formula; system; theory; remark; result
dissociation of adsorbed O2 into 2 O adatoms on Ru(0001) at a Cp coverage of 1.3 nm⁻²; lateral cell area: 1.59 nm²; optB88-vdW//rev-vdW-DF2; the same calculation in rev-vdW-DF2 missed its lab check on clean surfaces' barriers; E_a of the reverse step, with the products adsorbed apart as the reference 3.69 eV
loss of one H atom from adsorbed HCOOH to the Mo(110) surface, leaving COOH* and H*, at a fluorine precoverage of 7.1 atoms per nm²; lateral cell area: 1.12 nm²; r²SCAN+rVV10//rev-vdW-DF2; "the same calculation in rev-vdW-DF2 missed its lab check on clean surfaces' barriers; the barrier may be too high, as the path starts above the reactants' lowest state; the layer rearranges into a higher form than its reference, and a lower one may exist"; "E_a of the reverse step, with the products adsorbed apart as the reference 0.57 eV; ΔE_TS relative to the clean surface (gas-phase reference for both) 0.13 eV"
reaction N2* → 2 N* on Si-terminated CoSi2(111) precovered with 16.1 Si per nm²; lateral cell area: 1.12 nm²; RPBE//rev-vdW-DF2; "the surface itself rearranges; the products may have a lower form, or attract"; E_a of the reverse step, with the products adsorbed apart as the reference 1.04 eV
elementary step CH3OH* → CH3O* + H* on CH2CHCH2-covered Rh(111) with 3.0 preadsorbed CH2CHCH2 per nm²; lateral cell area: 1.01 nm²; RPBE//rev-vdW-DF2; -; E_a of the reverse step, with the products adsorbed apart as the reference 0.71 eV
reaction RuO4* → RuO3* + O* on Al-terminated RuAl(100) precovered with 16.7 O per nm²; lateral cell area: 1.07 nm²; r²SCAN+rVV10//rev-vdW-DF2; "the same calculation in rev-vdW-DF2 missed its lab check on clean surfaces' barriers; the surface itself rearranges; the layer rearranges into a lower form than its reference; an adsorbed state may be short-lived; the layer has a lower arrangement that the search missed; may include the slab's own magnetism; a reactant or product has no intact minimum"; E_a of the reverse step, with the products adsorbed apart as the reference 2.83 eV
decomposition of adsorbed SiF4 to adsorbed SiF3 and adsorbed F on silicon-terminated tetragonal MoSi2(112) with 7.3 extra silicon atoms preadsorbed per square nanometer; lateral cell area: 1.24 nm²; optB88-vdW//rev-vdW-DF2; "the same calculation in rev-vdW-DF2 missed its lab check on clean surfaces' barriers; the surface itself rearranges; the layer rearranges into a lower form than its reference; the search may have missed a lower arrangement of the layer"; E_a of the reverse step, with the products adsorbed apart as the reference 1.18 eV
reaction TiCpCl3* → TiCpCl2* + Cl* on Si-terminated C54-TiSi2(111) precovered with 18.4 Si per nm²; lateral cell area: 1.36 nm²; rev-vdW-DF2; "this method missed its lab check on clean surfaces' barriers; the surface itself rearranges; the layer rearranges into a lower form than its reference; an adsorbed state may be short-lived; the layer is metastable; only an estimate, as no saddle converged; a reactant or product has no intact minimum"; E_a of the reverse step, with the products adsorbed apart as the reference 1.43 eV
elementary step CCH2CH2CCCHCHC* → CCH2CH2C* + CCHCHC* on Ir(111) at an O precoverage of 5.8 nm⁻²; lateral cell area: 1.03 nm²; RPBE//rev-vdW-DF2; "the barrier may be too high, as the path starts above the reactants' lowest state; the layer rearranges into a higher form than its reference, and a lower one may exist"; "E_a of the reverse step, with the products adsorbed apart as the reference 1.58 eV; ΔE_TS relative to the clean surface (gas-phase reference for both) 1.74 eV"
reaction AlH(CH3)2* → AlH(CH3)* + CH3* on Al/Ni-terminated NiAl(110) precovered with 8.5 CO per nm²; lateral cell area: 0.94 nm²; r²SCAN+rVV10//rev-vdW-DF2; "the same calculation in rev-vdW-DF2 missed its lab check on clean surfaces' barriers; the layer rearranges into a higher form than its reference, and a lower one may exist"; E_a of the reverse step, with the products adsorbed apart as the reference 0.19 eV
Al(CH3)3(ads) → Al(CH3)2(ads) + CH3(ads) on θ-CuAl2(001) (Al termination, acetylacetonate precoverage 2.2 nm⁻²); 1.83 nm² cell, acac: acetylacetonate; r²SCAN+rVV10//rev-vdW-DF2; "the same calculation in rev-vdW-DF2 missed its lab check on clean surfaces' barriers; the surface itself rearranges; the layer rearranges into a higher form than its reference, and a lower one may exist; the layer has a lower arrangement that the search missed; the barrier may be too low, as DFT didn't follow the whole path; getting through the layer probably has a higher barrier"; E_a of the reverse step, with the products adsorbed apart as the reference 1.57 eV
reaction Ni(iPr-dad)2* → Ni(CH3CH(CH3)NCHCHNC(CH3)CH3)(iPr-dad)* + H* on Ni/Si-terminated NiSi(111) precovered with 13.0 Si per nm²; 1.54 nm² cell, iPr-dad: 1,4-diisopropyl-1,4-diazabutadiene; optB88-vdW//rev-vdW-DF2; "the same calculation in rev-vdW-DF2 missed its lab check on clean surfaces' barriers; the surface itself rearranges; the search may have missed a lower arrangement of the layer"; E_a of the reverse step, with the products adsorbed apart as the reference 2.42 eV